DFT results

According to transition-state theory on ωB97M-V//r²SCAN+rVV10, the reaction O-H* + Mn(iPr-amd)2 → O-Mn(iPr-amd)* + HiPr-amd (Mn(iPr-amd)2 = bis(N,N'-diisopropylacetamidinato)manganese) at a full inhibitor layer of (dimethylamino)trimethylsilane (bound by SiMe3(NMe2) + H* → SiC3H9* + C2H7N; 2.8 per nm²) on a-SiO2 slab with 4.1 surface OH per nm² (1.45 nm² periodic slab, gas held at 10 Pa) (remark: not checked against measurements; a higher saddle may lie on the way; one patch of a glass that a learned potential made; the slab has a lower form; with estimated vibrations) has a log10(net TOF / s⁻¹) at 150 °C, without competing reactions of -28.2, a log10(net TOF / s⁻¹) at 250 °C, without competing reactions of -24.1 and a log10(net TOF / s⁻¹) at 350 °C, without competing reactions of -21.3.